Simulation summary

With r2SCAN+rVV10, we obtain for wurtzite-type AlN with calcium substituted on 8.33% and hafnium on 8.33% of the cation sites ((0001) film, -3% epitaxial strain, one Al40Ca4Hf4N48 SQS supercell) a mean Z* of N normal to the c axis of -2.62 e and a mean Born dynamical charge of N along [0001] or [001] (c axis) of -2.77 e.